First-principles data

Within r²SCAN, Pd6PtZn2 (P42/mnm) is found to have a shortest Pd–Pt bond length of 2.71 Å and a shortest Pd–Zn bond length of 2.71 Å.
Within r²SCAN, Ag₅F (#8) is found to have a shortest Ag–F bond length of 2.31 Å and a first-neighbor distance r(Ag–Ag) of 2.84 Å.
Cr₂ScBaO₈ (#164) was studied in r²SCAN+U, where its shortest Cr–O bond length equals 1.63 Å, its shortest Sc–O bond length equals 2.08 Å and its shortest Ba–O bond length equals 2.82 Å.
Within r²SCAN+U, ZnCrP2O7 (P21/c) is found to have a shortest P–O bond length of 1.50 Å, a shortest Zn–O bond length of 1.93 Å and a shortest Cr–O bond length of 2.00 Å.
Within r²SCAN+U+rVV10, Mn₂TlCsBr₆ (#15) is found to have a shortest Mn–Br bond length of 2.47 Å, a shortest Tl–Br bond length of 3.23 Å and a shortest Cs–Br bond length of 3.62 Å.
Within r²SCAN, Ga₄Ti₂Lu (#139) is found to have a first-neighbor distance r(Ga–Ga) of 2.59 Å, a first-neighbor distance r(Ti–Ti) of 2.76 Å and a shortest Lu–Ga bond length of 2.85 Å.
MnW₃ (#223) was studied in r²SCAN, where its first-neighbor distance r(W–W) equals 2.47 Å and its shortest W–Mn bond length equals 2.77 Å.
Within r²SCAN, Ta2Ir2InSb (I-42d) is found to have a shortest Ir–Sb bond length of 2.65 Å, a shortest Ta–Ir bond length of 2.68 Å and a shortest Ir–In bond length of 2.71 Å.
Within r²SCAN+rVV10, Zn₂Pt₄La₂Sr₃ (#164) is found to have a shortest Pt–Zn bond length of 2.50 Å, a shortest La–Pt bond length of 2.85 Å and a shortest Sr–Pt bond length of 3.16 Å.
Au₁₀BaSb (#47) was studied in r²SCAN, where its first-neighbor distance r(Au–Au) equals 2.77 Å, its shortest Au–Sb bond length equals 3.01 Å and its shortest Ba–Au bond length equals 3.37 Å.
ZnIr₄Zr₂Sc (#166) was studied in r²SCAN, where its shortest Zr–Ir bond length equals 2.73 Å, its shortest Sc–Ir bond length equals 2.74 Å and its shortest Ir–Zn bond length equals 2.79 Å.
WCaB₃ (#11) was studied in r²SCAN, where its first-neighbor distance r(B–B) equals 1.74 Å, its shortest W–B bond length equals 2.29 Å and its shortest Ca–B bond length equals 2.62 Å.
Within r²SCAN, Cu₂P (#225) is found to have a shortest Cu–P bond length of 2.36 Å.
Within r²SCAN+rVV10, CuNaRb₂Cl₆ (#225) is found to have a shortest Cu–Cl bond length of 2.34 Å, a shortest Na–Cl bond length of 2.67 Å and a shortest Rb–Cl bond length of 3.55 Å.
bcc Sn (#229) was studied in r²SCAN, where its first-neighbor distance r(Sn–Sn) equals 3.27 Å.
Within r²SCAN+rVV10, Rb2Cu2CdCl6 (C2/m) is found to have a shortest Cu–Cl bond length of 2.22 Å, a shortest Cd–Cl bond length of 2.61 Å and a shortest Rb–Cl bond length of 3.29 Å.